Calculated properties

We ran optB88-vdW on Sr2AuP in #160 and found that its bulk modulus is 39 GPa.
We ran GGA-PBEsol on Li3SbO4 in P-43n and found that its density is 3.908 g/cm³, its mean distance to the nearest neighbour is 1.953 Å, its lattice constant a is 5.599 Å and its mean distance from Li to its 4 nearest neighbours is 2.049 Å.
When YNi2Zn3 in #191 is calculated with GGA-PBEsol, the lowest optical phonon at the zone centre (negative if imaginary) is 96.19 cm⁻¹, the resistivity from phonons at 300 K (in the basal plane) is 16.93 μΩ cm, the resistivity from phonons at 300 K (along c) is 7.731 μΩ cm, the electron-phonon coupling constant λ is 0.335 and the electrons' mean free path at 300 K is 8.088 nm.
We ran PET-OMAD-S (machine-learned potential) on CuGaSiSe4 in #82 (remark: without LO-TO splitting) and found that its highest zone-center phonon frequency is 406 cm-1.
When La2Ni2Zn in #71 is calculated with r2SCAN+rVV10, the volume is 20.0 Å³/atom.
We ran PET-MAD-S 1.6 (machine-learned potential) on Mg2Cd4S3Se3 in P3m1 and found that its volume is 26.2 Å³/atom.
When LaInTe2 in #160 (ε_[11-20] = +2%, uniaxial) is calculated with mBEEF, the volume is 39.0 Å³/atom.
When YTiB4 in #71 is calculated with r2SCAN meta-GGA, the density is 4.814 g/cm³, the mean distance to the nearest neighbour is 2.055 Å, the lattice constant a is 3.157 Å, the lattice constant b is 5.479 Å, the lattice constant c is 7.180 Å and the mean distance from the Ti site to its 12 nearest neighbours is 2.554 Å.
When rubidium hexafluoronickelate(IV) (Rb2NiF6) in #225 (lattice fixed to that of Cs2NiF6) is calculated with HSE06 hybrid DFT, the theoretical smallest direct gap is 4.469 eV.
We ran MS-B86bl on Pd2PtIn3 in #164 and found that its theoretical band gap is 0.00 eV.
We ran GGA-PBEsol on SrMnGe in #129 (ε_[001] = +2%, uniaxial) (remark: without LO-TO splitting) and found that its highest zone-center phonon frequency is 281 cm-1.
When Ge4S2SeTe in #8 (P = 1 GPa) is calculated with B3LYP, the theoretical band gap is 0.92 eV.